DFT results

r2SCAN+rVV10 run on layered hexagonal (held flat) Al0.67Sc0.33N with P on 8.33% of the anion sites, cell and ions relaxed to zero stress, single Al32Sc16P4N44 SQS cell (remark: not checked against measurements) finished: E − E_wz = 191.5 meV per formula unit
r2SCAN run on Cd-doped layered hexagonal ZnO (33.3% of cation sites, layers held flat), cell and ions relaxed to zero stress, single Zn32Cd16O48 SQS cell (remark: not checked against measurements) finished: E − E_wz = 96.8 meV per formula unit
PBEsol run on Mg+Ti co-substituted rocksalt Al0.67Sc0.33N (cation-site fractions: 2.08% Mg, 2.08% Ti), cell and ions relaxed to zero stress, single Al30Sc16TiMgN48 SQS cell (remark: the same calculation in r2SCAN+rVV10 missed its lab check) finished: E − E_wz = 12.8 meV per formula unit
PBEsol run on GaN:Zn,Mo (6.25 and 2.08 cat%, respectively), layered hexagonal structure with the layers fixed flat, cell and ions relaxed to zero stress, single Ga44Zn3MoN48 SQS cell (remark: not checked against measurements) finished: E − E_wz = 407.2 meV per formula unit
PBEsol run on ZB GaN containing 25% erbium (cation basis), cell and ions relaxed to zero stress, single Ga36Er12N48 SQS cell (remark: not checked against measurements) finished: E − E_wz = 65.6 meV per formula unit
r2SCAN+rVV10 run on NaCl-type AlN with Cr substituting 16.7% of the cations, cell and ions relaxed to zero stress, single Al40Cr8N48 SQS cell (remark: this method missed its lab check; an electronic state is unsure) finished: E − E_wz = 29.1 meV per formula unit
r2SCAN+rVV10 run on NaCl-type GaN with Sc substituting 16.7% of the cations, cell and ions relaxed to zero stress, single Ga40Sc8N48 SQS cell (remark: this method missed its lab check) finished: E − E_wz = 599.8 meV per formula unit
PBEsol run on ZB Ga0.75Sc0.25N containing 2.08% lanthanum (cation basis), cell and ions relaxed to zero stress, single Ga35Sc12LaN48 SQS cell (remark: not checked against measurements) finished: E − E_wz = 54.3 meV per formula unit
r2SCAN+rVV10 run on Zr-substituted GaN in the zinc blende structure, 6.25% of cation sites, charge-balanced by empty cation sites (2.08% of cation sites), cell and ions relaxed to zero stress, single Ga44Zr3N48 SQS cell (remark: not checked against measurements) finished: E − E_wz = 23.0 meV per formula unit
HSE06 on r2SCAN+rVV10 geometries run on rock salt Al0.67Sc0.33N with O on 6.25% of the anion sites and compensating vacancies on 2.08% of the cation sites, stress-free, one quasi-random Al31Sc16N45O3 cell (remark: the same calculation in r2SCAN+rVV10 missed its lab check) finished: E − E_wz = 104.2 meV per formula unit
PBEsol run on AlN:Ca,Si (12.5 and 12.5 cat%, respectively), layered hexagonal structure with the layers fixed flat, cell and ions relaxed to zero stress, single Al36Ca6Si6N48 SQS cell (remark: not checked against measurements) finished: E − E_wz = 225.6 meV per formula unit
r2SCAN+rVV10 run on Zn+W co-substituted rocksalt AlN (cation-site fractions: 25% Zn, 8.33% W), cell and ions relaxed to zero stress, single Al32Zn12W4N48 SQS cell (remark: this method missed its lab check) finished: E − E_wz = 293.2 meV per formula unit
r2SCAN+rVV10 run on ZB AlN containing 41.7% erbium (cation basis), cell and ions relaxed to zero stress, single Al28Er20N48 SQS cell (remark: not checked against measurements) finished: E − E_wz = 100.6 meV per formula unit
r2SCAN+rVV10 run on zinc blende AlN co-doped with 16.7% Ca and 8.33% V on the cation sites, cell and ions relaxed to zero stress, single Al36Ca8V4N48 SQS cell (remark: not checked against measurements; a structure has almost no gap, so the k-mesh may be too coarse) finished: E − E_wz = 110.1 meV per formula unit
PBEsol run on ZB AlN containing 50% erbium (cation basis), cell and ions relaxed to zero stress, single Al24Er24N48 SQS cell (remark: not checked against measurements) finished: E − E_wz = 145.4 meV per formula unit
PBEsol run on nonpolar layered hexagonal Al0.67Sc0.33N with its layers held flat and magnesium substituting for 8.33% of the cations and oxygen for 8.33% of the anions, cell and ions relaxed to zero stress, single Al28Sc16Mg4N44O4 SQS cell (remark: not checked against measurements) finished: E − E_wz = 35.5 meV per formula unit
HSE06 on r2SCAN+rVV10 geometries run on zinc blende GaN co-doped with 8.33% Zn and 8.33% Si on the cation sites, cell and ions relaxed to zero stress, single Ga40Zn4Si4N48 SQS cell (remark: not checked against measurements) finished: E − E_wz = -9.2 meV per formula unit
r2SCAN+rVV10 run on zinc blende GaN with Mg on 25% of the cation sites and Ti on 25% of the cation sites, stress-free, one quasi-random Ga24Mg12Ti12N48 cell (remark: not checked against measurements) finished: E − E_wz = 52.5 meV per formula unit
r2SCAN+rVV10 run on rock salt Ga0.75Sc0.25N with In on 12.5% of the cation sites, stress-free, one quasi-random Ga30Sc12In6N48 cell (remark: this method missed its lab check) finished: E − E_wz = 437.4 meV per formula unit
LDA run on Be-doped layered hexagonal Zn0.67Mg0.33O (16.7% of cation sites, layers held flat), cell and ions relaxed to zero stress, single Zn24Mg16Be8O48 SQS cell (remark: not checked against measurements) finished: E − E_wz = 105.9 meV per formula unit
r2SCAN run on In-doped layered hexagonal GaN (33.3% of cation sites, layers held flat), cell and ions relaxed to zero stress, single Ga32In16N48 SQS cell (remark: not checked against measurements) finished: E − E_wz = 425.4 meV per formula unit
PBEsol run on layered hexagonal (held flat) Al0.75Sc0.25N with P on 8.33% of the anion sites, cell and ions relaxed to zero stress, single Al36Sc12P4N44 SQS cell (remark: not checked against measurements) finished: E − E_wz = 172.5 meV per formula unit
HSE06 on r2SCAN+rVV10 geometries run on Sc-doped layered hexagonal AlN (16.7% of cation sites, layers held flat), cell and ions relaxed to zero stress, single Al40Sc8N48 SQS cell (remark: not checked against measurements) finished: E − E_wz = 140.6 meV per formula unit
LDA run on layered hexagonal (held flat) AlN with Ga on 16.7% of the cation sites, stress-free, one quasi-random Al40Ga8N48 cell (remark: not checked against measurements) finished: E − E_wz = 258.2 meV per formula unit
HSE06 on r2SCAN+rVV10 geometries run on rock salt GaN with Mg on 4.17% of the cation sites and Nb on 2.08% of the cation sites, stress-free, one quasi-random Ga45Mg2NbN48 cell (remark: the same calculation in r2SCAN+rVV10 missed its lab check) finished: E − E_wz = 856.3 meV per formula unit
r2SCAN run on In-doped layered hexagonal AlN (33.3% of cation sites, layers held flat), cell and ions relaxed to zero stress, single Al32In16N48 SQS cell (remark: not checked against measurements) finished: E − E_wz = 355.7 meV per formula unit
r2SCAN+rVV10 run on zinc blende ZnO with uncompensated vacancies on 6.25% of the O sites, stress-free, Zn48O45 cell (remark: not checked against measurements) finished: E − E_wz = 16.9 meV per formula unit
HSE06 on r2SCAN+rVV10 geometries run on zinc blende AlN with Be on 4.17% of the cation sites and Hf on 4.17% of the cation sites, stress-free, one quasi-random Al44Be2Hf2N48 cell (remark: not checked against measurements) finished: E − E_wz = 66.8 meV per formula unit
HSE06 on r2SCAN+rVV10 geometries run on zinc blende AlN with B on 16.7% of the cation sites, stress-free, one quasi-random Al40B8N48 cell (remark: not checked against measurements) finished: E − E_wz = 33.1 meV per formula unit
r2SCAN+rVV10 run on Y-doped layered hexagonal Al0.67Sc0.33N (12.5% of cation sites, layers held flat), cell and ions relaxed to zero stress, single Al26Sc16Y6N48 SQS cell (remark: not checked against measurements) finished: E − E_wz = 92.8 meV per formula unit
HSE06 on r2SCAN+rVV10 geometries run on ZnO:Na,Sc (4.17 and 4.17 cat%, respectively), layered hexagonal structure with the layers fixed flat, cell and ions relaxed to zero stress, single Zn44Na2Sc2O48 SQS cell (remark: not checked against measurements) finished: E − E_wz = 102.6 meV per formula unit
HSE06 on r2SCAN+rVV10 geometries run on zinc blende GaN co-doped with 16.7% Ca and 16.7% Ge on the cation sites, cell and ions relaxed to zero stress, single Ga32Ca8Ge8N48 SQS cell (remark: not checked against measurements) finished: E − E_wz = 33.9 meV per formula unit